Computed values

Compound & System & Theory & Remark & Log10 of the net rate per site in s⁻¹, ignoring competing reactions (150 °C) & Log10 of the net rate per site in s⁻¹, ignoring competing reactions (250 °C) & Log10 of the net rate per site in s⁻¹, ignoring competing reactions (350 °C) \\
\hline
a-HfO2 with a surface OH coverage of 6.7 per nm² & reaction [C4H9S]* + ZnEt2 → Et* + [C4H9S]ZnEt (ZnEt2 = diethylzinc) at a full inhibitor layer of butanethiol (bound by BuSH + OH* → C4H9S* + H2O; 3.3 per nm²), 1.19 nm² cell, gas at 10 Pa & transition-state theory on r2SCAN+rVV10 & not checked against measurements; from a constrained structure, not a true saddle; in the adsorbed product the ligand only bridges to the surface; one patch of a glass that a learned potential made; the constraint may raise the top; with estimated vibrations & -5.0 & -3.1 & -1.9 \\
(0001) face of ruthenium with atomic oxygen adsorbed in one of every four hcp hollows (2×2 periodicity) & reaction [C4H9S]* + Ru(EtCp)2 → EtCp* + [C4H9S]Ru(EtCp) (Ru(EtCp)2 = bis(ethylcyclopentadienyl)ruthenium) at a full inhibitor layer of butanethiol (bound by BuSH → C4H9S* + ½ H2; 5.7 per nm²), less one molecule per cell,, 1.76 nm² cell, gas at 10 Pa & transition-state theory on rev-vdW-DF2//r2SCAN+rVV10 & not checked against measurements; an inhibitor lifts off the surface, over an unknown barrier; from a constrained structure, not a true saddle; the final products' energy is unknown; the reference layer relaxed to a lower form; with estimated vibrations & -55.7 & -45.1 & -37.9 \\